Computed values

Q: What does PBE+D3(BJ) give for neutral antisite S on the In sublattice (4-fold site) in In₂CS [#156] (36-atom cell, from the pure elements) (remark: doubtful: it includes the strain energy of another functional's geometry)?
A: The formation energy is 0.70 eV.

Q: What does MACE-MPA-0 (machine-learned potential) give for a neutral missing Mn atom (next to 4 Fe and 8 Mn) in Mn₅Fe₃ [#139] (32-atom cell, Mn-rich)?
A: The formation energy is 2.09 eV.

Q: What does PET-OMAD-S (machine-learned potential) give for neutral antisite Zr on the Si sublattice (next to 4 Ir, 2 Ta and 3 Zr) in ZrTaIr₂Si₂ [#31] (24-atom cell, from the pure elements)?
A: The formation energy is 3.75 eV.

Q: What does DFT (LDA) give for a neutral missing Co atom in inverse Heusler Mn₂CoSi [#216] (32-atom cell, from the pure elements) (remark: doubtful: it includes the strain energy of another functional's geometry)?
A: The formation energy is 1.37 eV.

Task: estimate the MACE-MPA-0 (machine-learned potential) result for a neutral Th vacancy (18-fold site) in Th2Ni17 [P63/mmc] (38-atom cell, Th-rich).
Answer: formation energy 5.72 eV

Task: estimate the PET-OMat-S (machine-learned potential) result for a neutral missing Se atom (next to 3 Nb) in NbWSe₄ [#187] (24-atom cell, from the pure elements) (remark: doubtful: it includes the strain energy of another functional's geometry).
Answer: formation energy 2.34 eV

Q: What does DFT (PBE) give for a neutral missing Se atom in Cd₂ZnSSe₂ [#119] (30-atom cell, from the pure elements)?
A: The formation energy is 2.54 eV.

Q: What does PBE+D3(BJ) give for a neutral Li interstitial in BiSbS3 [P-1] (30-atom cell, from the pure elements)?
A: The formation energy is -1.21 eV.

Task: estimate the DFT (PBE) result for a neutral P vacancy (site 2 of 2) in TiP [P63/mmc] (32-atom cell, P-rich) (remark: doubtful: it includes the strain energy of another functional's geometry).
Answer: formation energy 3.34 eV

Q: What does optB88-vdW give for a neutral Se vacancy (site 4 of 8) in Ta3MoSe8 [P1] (24-atom cell, from the pure elements) (remark: doubtful: it includes the strain energy of another functional's geometry)?
A: The formation energy is 2.60 eV.

Q: What does rev-vdW-DF2 give for a neutral missing Mo atom (site 4 of 4) in Mo₄SeTe₇ [#156] (36-atom cell, from the pure elements)?
A: The formation energy is 3.34 eV.

Q: What does DFT (PBE) give for a neutral missing Ge atom (site 3 of 5) in Ge₅Si₂C [#156] (32-atom cell, from the pure elements) (remark: doubtful: it includes the strain energy of another functional's geometry)?
A: The formation energy is 2.33 eV.

Q: What does DFT (PBEsol) give for neutral antisite Sn on the Co sublattice in Remeika phase La₃Co₄Sn₁₃ (40-atom cell, from the pure elements) (remark: doubtful)?
A: The formation energy is 2.60 eV.

Q: What does MACE-MPA-0+D3(BJ) (machine-learned potential) give for a neutral missing O atom (4-fold site) in CdSnO₃ [#155] (30-atom cell, from the pure elements)?
A: The formation energy is 3.66 eV.

Task: estimate the r2SCAN+D3(BJ) result for a neutral In interstitial in In₂PAs [#156] (32-atom cell, from the pure elements) (remark: doubtful: it includes the strain energy of another functional's geometry).
Answer: formation energy 2.16 eV

Task: estimate the MACE-MPA-0 (machine-learned potential) result for a neutral missing Ru atom (next to 3 Pt and 9 Ru) in Ru₃Pt [#44] (36-atom cell, Ru-rich).
Answer: formation energy 1.89 eV